Simulation summary

amorphous In-Ga-Zn oxide (In:Ga:Zn = 10:1:1), In atom (bonded to 5 O; 2.95 Å from the defect) at interstitial H (charge +1; as a hydroxyl; nearest metals Zn at 2.5 Å, In at 2.8 Å, In at 2.9 Å, In at 2.9 Å and In at 3.0 Å) | LAK on r2SCAN geometries (remark: such values missed their lab check, which had only other elements; a learned potential made the glass) | ¹¹⁵In quadrupole coupling C_Q (eQV_zz/h) -207 MHz
InGaZnO₄ (amorphous, quench rate = 270 K/ps), In atom (with a share of the trapped electrons; neighbours O at 2.14, 2.24, 2.25 and 2.29 Å; nearest metal Ga at 2.77 Å; 2.11 Å from the defect) at an O vacancy holding one H (charge -1; as H on metal; the missing O was bonded to 1 In, 1 Ga and 2 Zn; nearest metals Ga at 1.7 Å, Zn at 1.9 Å, In at 2.1 Å, Zn at 2.2 Å and Zn at 3.4 Å) | LAK on r2SCAN geometries (remark: such values missed their lab check, which had only other elements; a learned potential made the glass; metals trap two of the electrons, and in HSE06 such forms are almost never as stable as charge +1) | ¹¹⁵In quadrupole coupling C_Q (eQV_zz/h) 227 MHz | quadrupolar asymmetry parameter ηQ 0.66
amorphous phase of In-Ga-Zn-O with 4:1:1 cation stoichiometry, In atom (bonded to 6 O at 2.12 to 2.60 Å), defect-free, quenched sample 5 | r²SCAN (remark: such values missed their lab check, which had only other elements; a learned potential made the glass) | ¹¹⁵In quadrupole coupling C_Q (eQV_zz/h) -193 MHz | quadrupolar asymmetry parameter ηQ 0.50
a-In-Ga-O (cation ratio In:Ga = 2:1), In atom (bonded to 6 O; 3.16 Å from the defect) at interstitial H (charge -1; as H on metal; nearest metals In at 1.8 Å, In at 2.3 Å, Ga at 2.5 Å, In at 3.2 Å and Ga at 3.5 Å) | r²SCAN (remark: such values missed their lab check, which had only other elements; a learned potential made the glass; usually not the lowest form at this charge) | ¹¹⁵In quadrupole coupling C_Q (eQV_zz/h) 217 MHz | quadrupolar asymmetry parameter ηQ 0.81
a-In-Zn-O (cation ratio In:Zn = 2:1), In atom (bonded to 5 O; 3.77 Å from the defect) at an O vacancy (charge +2; the missing O was bonded to 2 In and 2 Zn; nearest metals Zn at 2.0 Å, In at 2.2 Å, Zn at 2.3 Å, In at 2.4 Å and In at 3.6 Å) | HSE06 on r2SCAN geometries (remark: such values missed their lab check, which had only other elements; a learned potential made the glass; includes a lasting rearrangement of the glass) | ¹¹⁵In quadrupole coupling C_Q (eQV_zz/h) 194 MHz
a-In-Zn-O (cation ratio In:Zn = 5:1), In atom (bonded to 5 O and 1 H; to 6 O without the defect; 1.91 Å from the defect) at an O vacancy holding two H (charge +2; as one H on metal and a hydroxyl; the missing O was bonded to 2 In and 1 Zn; nearest metals Zn at 1.9 Å, In at 2.3 Å, In at 2.5 Å, Zn at 2.7 Å and In at 3.4 Å) | LAK on r2SCAN geometries (remark: such values missed their lab check, which had only other elements; a learned potential made the glass) | ¹¹⁵In quadrupole coupling C_Q (eQV_zz/h) -160 MHz
amorphous phase of In-Ga-Zn-O with 2:1:3 cation stoichiometry, In atom (bonded to 5 O; 2.97 Å from the defect) at an O vacancy (charge 0; the missing O was bonded to 2 In and 1 Zn; nearest metals In at 2.0 Å, Zn at 2.3 Å, In at 2.6 Å, Zn at 2.6 Å and In at 3.0 Å) | LAK on r2SCAN geometries (remark: such values missed their lab check, which had only other elements; a learned potential made the glass; it may ionize in a larger cell) | ¹¹⁵In quadrupole coupling C_Q (eQV_zz/h) -139 MHz
a-In-Zn-O (cation ratio In:Zn = 1:1), In atom (bonded to 6 O; 2.90 Å from the defect) at interstitial H (charge -1; as a hydroxyl; nearest metals In at 2.5 Å, In at 2.5 Å, In at 2.7 Å, Zn at 2.8 Å and In at 2.9 Å) | r²SCAN (remark: such values missed their lab check, which had only other elements; a learned potential made the glass; it may ionize in a larger cell; metals trap two of the electrons, and in HSE06 such forms are almost never as stable as charge +1) | ¹¹⁵In quadrupole coupling C_Q (eQV_zz/h) 185 MHz | quadrupolar asymmetry parameter ηQ 0.59